First-principles data

PdAgCu3 [C2/c, #15] by MACE-MPA-0 (machine-learned potential) (remark: without LO-TO splitting) => highest zone-center phonon 218 cm-1
Y4ZrN5 [I4/m, #87] by PET-OMAD-S (machine-learned potential) (remark: without LO-TO splitting) => highest zone-center phonon 511 cm-1
C4H5BrN2O [P-1, #2], at 3 GPa by PET-MAD-S 1.6+D3(BJ) (machine-learned potential) (remark: without LO-TO splitting) => highest zone-center phonon 3620 cm-1
AuPb [P63/mmc, #194] by PBEsol (remark: without LO-TO splitting) => highest zone-center phonon 146 cm-1
Ni5InAs [P4/mmm, #123] by SevenNet-0 (machine-learned potential) (remark: without LO-TO splitting) => highest zone-center phonon 269 cm-1
Zn3CuSe4 [P-43m, #215] by SevenNet-0 (machine-learned potential) (remark: without LO-TO splitting) => highest zone-center phonon 199 cm-1
MgTiGa2 [P4/mmm, #123] by PBEsol (remark: without LO-TO splitting) => highest zone-center phonon 325 cm-1
zinc-blende ZnPo by PBEsol (remark: without LO-TO splitting) => highest zone-center phonon 160 cm-1
MgZrSe2 [P63/mmc, #194] by SOGGA11 (remark: without LO-TO splitting) => highest zone-center phonon 352 cm-1
UNi4Al [F-43m] by HSE06 (remark: without LO-TO splitting) => highest zone-center phonon 386 cm-1
Eu2SnSeTe2 [Immm, #71] by PET-OMat-S (machine-learned potential) (remark: without LO-TO splitting) => highest zone-center phonon 128 cm-1
SrAlBi2 [P4/mmm] by PET-OMAD-S (machine-learned potential) (remark: without LO-TO splitting) => highest zone-center phonon 156 cm-1
VTi2Si2C5 [P3m1, #156] by PBEsol (remark: without LO-TO splitting) => highest zone-center phonon 791 cm-1
Ba2YLuAu2Te6 [C2/m] by PET-OMat-S (machine-learned potential) (remark: without LO-TO splitting) => highest zone-center phonon 152 cm-1
HfSn2S2Se4 [P3m1] by vdW-DF2 (remark: without LO-TO splitting) => highest zone-center phonon 279 cm-1
Pd5Ag2Bi [I4/mmm, #139] by PET-MAD-S 1.6 (machine-learned potential) (remark: without LO-TO splitting) => highest zone-center phonon 181 cm-1
TaPt2Al5 [I4/mmm] by MACE-MPA-0 (machine-learned potential) (remark: without LO-TO splitting) => highest zone-center phonon 324 cm-1
MgCdZn4Se6 [P3m1, #156] by PBEsol (remark: without LO-TO splitting) => highest zone-center phonon 319 cm-1
HgGaTe2 [I4/mcm, #140] by PBEsol (remark: without LO-TO splitting) => highest zone-center phonon 216 cm-1
CaPdGa [P21/c, #14] by PBEsol (remark: without LO-TO splitting) => highest zone-center phonon 233 cm-1
PdNi5 [P-62m, #189] by PBEsol (remark: without LO-TO splitting) => highest zone-center phonon 286 cm-1
Au2GaGe2 [Cmc21, #36] by r²SCAN (remark: without LO-TO splitting) => highest zone-center phonon 214 cm-1
RhPdAs [P-62m, #189] by PET-OMAD-S (machine-learned potential) (remark: without LO-TO splitting) => highest zone-center phonon 258 cm-1
ordered Rb0.5K0.5LiCdTe2 [C222, #21] by r²SCAN (remark: without LO-TO splitting) => highest zone-center phonon 301 cm-1